Simulation summary

Task: estimate the r2SCAN-D4//ωB97X-D3(BJ) result for the gas-phase ion-pair formation e⁻ + SiCl3(dmp) → SiCl3⁻ + dmp⁺ (rearranged) + e⁻ (dmp: 3-dimethylaminopropyl) (remark: not checked against measurements).
Answer: thermochemical threshold energy at 0 K 6.01 eV

Q: What does PBE0-D3(BJ)//ωB97X-D3(BJ) give for the gas-phase dissociative ionization e⁻ + BMe2F → BMe2⁺ + F + 2 e⁻ (remark: not checked against measurements)?
A: The thermochemical threshold energy at 0 K is 13.18 eV.

Task: estimate the r2SCAN-D4//ωB97X-D3(BJ) result for the gas-phase dissociative ionization e⁻ + InF3(thf) → InF3⁺ + THF + 2 e⁻ (thf: tetrahydrofuran) (remark: not checked against measurements).
Answer: thermochemical threshold energy at 0 K 13.90 eV

Q: What does B2GP-PLYP-D3(BJ)//ωB97X-D3(BJ) give for the gas-phase dissociative ionization e⁻ + GaMe2(O2CH) → GaMe(O2CH)⁺ + CH3 + 2 e⁻ (remark: not checked against measurements)?
A: The thermochemical threshold energy at 0 K is 9.95 eV.

Task: estimate the r2SCAN-D4//ωB97X-D3(BJ) result for the gas-phase dissociative ionization e⁻ + ZrCl3(OMe) → ZrCl3 + OCH3⁺ (rearranged) + 2 e⁻ (remark: not checked against measurements).
Answer: thermochemical threshold energy at 0 K 12.27 eV

Task: estimate the PBE0-D3(BJ)//ωB97X-D3(BJ) result for dissociative electron capture by gaseous RuHCl₂ to give RuCl₂⁻ and atomic hydrogen (remark: not checked against measurements).
Answer: thermochemical threshold energy at 0 K -0.24 eV

Task: estimate the CCSD(T)//ωB97X-D3(BJ) result for the gas-phase dissociative electron attachment e⁻ + SnFBr → SnF⁻ + Br (remark: not checked against measurements).
Answer: thermochemical threshold energy at 0 K 2.33 eV

Q: What does CCSD(T)//ωB97X-D3(BJ) give for the gas-phase dissociative electron attachment e⁻ + MoMeCl2 → MoMeCl + Cl⁻ (remark: not checked against measurements)?
A: The thermochemical threshold energy at 0 K is 0.54 eV.

Task: estimate the ωB97M-V//ωB97X-D3(BJ) result for the gas-phase dissociative ionization e⁻ + Ru(tBu-dad) → Ru + tBu-dad⁺ + 2 e⁻ (tBu-dad: 1,4-di-tert-butyl-1,4-diazabutadiene) (remark: not checked against measurements; a ground state's spin is unsure; an atom's spin-orbit lowering may be too small).
Answer: thermochemical threshold energy at 0 K 10.64 eV

Task: estimate the PBE0-D3(BJ)//ωB97X-D3(BJ) result for the gas-phase electron-impact dissociative ionization CO(OH)<sub>2</sub> + e⁻ → H⁺ + HOCO<sub>2</sub> + 2e⁻ (parent molecule: carbonic acid).
Answer: thermochemical threshold energy at 0 K 18.08 eV

Q: What does ωB97M-V//ωB97X-D3(BJ) give for the gas-phase ion-pair formation e⁻ + ZrCl3(Me-amd) → ZrCl3⁺ + Me-amd⁻ + e⁻ (Me-amd: N,N'-dimethylacetamidinato) (remark: not checked against measurements)?
A: The thermochemical threshold energy at 0 K is 10.93 eV.

Q: What does CCSD(T)//ωB97X-D3(BJ) give for the gas-phase ion-pair formation e⁻ + B(tBu)Cl2 → BCl2⁻ + tBu⁺ + e⁻ (remark: not checked against measurements)?
A: The thermochemical threshold energy at 0 K is 9.55 eV.

Q: What does PBE0-D3(BJ)//ωB97X-D3(BJ) give for the gas-phase dissociative ionization e⁻ + Ti(OMe)4 → Ti(OMe)3 + OCH3⁺ (rearranged) + 2 e⁻ (remark: not checked against measurements)?
A: The thermochemical threshold energy at 0 K is 11.17 eV.

Q: What does PBE0-D3(BJ)//ωB97X-D3(BJ) give for the gas-phase ion-pair formation e⁻ + MgH(vinyl) → MgH⁺ + C2H3⁻ + e⁻ (remark: not checked against measurements)?
A: The thermochemical threshold energy at 0 K is 9.43 eV.

Task: estimate the CCSD(T)//ωB97X-D3(BJ) result for YCl<sub>2</sub>(CO)⁻ formation by electron attachment to gas-phase YCl<sub>3</sub>(CO) with loss of a neutral chlorine atom (remark: not checked against measurements).
Answer: thermochemical threshold energy at 0 K 3.89 eV

Task: estimate the CCSD(T)//ωB97X-D3(BJ) result for the gas-phase dissociative ionization e⁻ + Ir(allyl)(CO) → Ir(CO) + allyl⁺ + 2 e⁻ (remark: not checked against measurements).
Answer: thermochemical threshold energy at 0 K 11.11 eV

Task: estimate the r2SCAN-D4//ωB97X-D3(BJ) result for the gas-phase dissociative ionization e⁻ + Ru(OMe)2 → Ru(OMe)⁺ + OCH3 + 2 e⁻ (remark: not checked against measurements).
Answer: thermochemical threshold energy at 0 K 10.73 eV

Task: estimate the ωB97M-V//ωB97X-D3(BJ) result for the gas-phase dissociative ionization e⁻ + SiMe(NC4H8) → Si(NC4H8) + CH3⁺ + 2 e⁻ (ligand: pyrrolidino) (remark: not checked against measurements).
Answer: thermochemical threshold energy at 0 K 12.91 eV

Q: What does ωB97M-V//ωB97X-D3(BJ) give for electron ionization of gaseous Si(SH)<sub>4</sub> with neutral loss of Si(SH)<sub>3</sub> to leave SH⁺ and 2 free electrons (remark: not checked against measurements)?
A: The thermochemical threshold energy at 0 K is 14.13 eV.

Task: estimate the PBE0-D3(BJ)//ωB97X-D3(BJ) result for the gas-phase dissociative electron attachment e⁻ + ZnEtF → ZnEt + F⁻ (remark: not checked against measurements).
Answer: thermochemical threshold energy at 0 K 2.09 eV

Q: What does B2GP-PLYP-D3(BJ)//ωB97X-D3(BJ) give for the gas-phase ion-pair formation e⁻ + GeCl2(NMe2)2 → GeCl2(NMe2)⁻ + NMe2⁺ + e⁻ (remark: not checked against measurements; a ground state's spin is unsure; the ion is taken intact, though it has a lower isomer)?
A: The thermochemical threshold energy at 0 K is 8.88 eV.

Q: What does PBE0-D3(BJ)//ωB97X-D3(BJ) give for the gas-phase dissociative ionization e⁻ + InMe3(CO) → InMe3 + CO⁺ + 2 e⁻ (remark: not checked against measurements)?
A: The thermochemical threshold energy at 0 K is 14.16 eV.

Task: estimate the PBE0-D3(BJ)//ωB97X-D3(BJ) result for the gas-phase dissociative ionization e⁻ + SiMe2(SH) → SiMe2⁺ + SH + 2 e⁻ (remark: not checked against measurements).
Answer: thermochemical threshold energy at 0 K 10.62 eV

Q: What does PBE0-D3(BJ)//ωB97X-D3(BJ) give for electron ionization of gaseous AlH(NCO) with neutral loss of AlH to leave NCO⁺ and 2 free electrons (remark: not checked against measurements)?
A: The thermochemical threshold energy at 0 K is 15.64 eV.

Q: What does ωB97M-V//ωB97X-D3(BJ) give for the gas-phase dissociative electron attachment e⁻ + Se(tBu)Cl → Se(tBu) + Cl⁻ (remark: not checked against measurements)?
A: The thermochemical threshold energy at 0 K is -0.84 eV.

Q: What does r2SCAN-D4//ωB97X-D3(BJ) give for the gas-phase dissociative ionization e⁻ + Rh(acac) → Rh⁺ + acac + 2 e⁻ (acac: acetylacetonato) (remark: not checked against measurements; a ground state's spin is unsure; an atom's spin-orbit lowering may be too small)?
A: The thermochemical threshold energy at 0 K is 11.10 eV.

Task: estimate the r2SCAN-D4//ωB97X-D3(BJ) result for the gas-phase ion-pair formation e⁻ + WO2Me2 → WO2Me⁻ + CH3⁺ + e⁻ (remark: not checked against measurements).
Answer: thermochemical threshold energy at 0 K 11.86 eV

Task: estimate the B2GP-PLYP-D3(BJ)//ωB97X-D3(BJ) result for the gas-phase DI channel e⁻ + SiHClBr<sub>2</sub> → 2e⁻ + SiClBr<sub>2</sub>⁺ + H (remark: not checked against measurements).
Answer: thermochemical threshold energy at 0 K 11.33 eV

Q: What does r2SCAN-D4//ωB97X-D3(BJ) give for the gas-phase DI channel e⁻ + BCl<sub>3</sub>(AsH<sub>3</sub>) → 2e⁻ + BCl<sub>2</sub>(AsH<sub>3</sub>)⁺ + Cl (remark: not checked against measurements)?
A: The thermochemical threshold energy at 0 K is 10.58 eV.

Task: estimate the B2GP-PLYP-D3(BJ)//ωB97X-D3(BJ) result for the gas-phase dissociative ionization e⁻ + GeMe2I2 → GeMe2I⁺ + I + 2 e⁻ (remark: not checked against measurements).
Answer: thermochemical threshold energy at 0 K 9.67 eV

Task: estimate the r2SCAN-D4//ωB97X-D3(BJ) result for dissociative electron attachment to gas-phase AsH<sub>2</sub>(NH<sub>2</sub>) producing AsH<sub>2</sub>⁻ and NH<sub>2</sub> (remark: not checked against measurements).
Answer: thermochemical threshold energy at 0 K 1.34 eV

Task: estimate the PBE0-D3(BJ)//ωB97X-D3(BJ) result for the gas-phase electron-impact dissociative ionization SiH<sub>3</sub>(NCO) + e⁻ → H⁺ + SiH<sub>2</sub>(NCO) + 2e⁻ (remark: not checked against measurements).
Answer: thermochemical threshold energy at 0 K 17.33 eV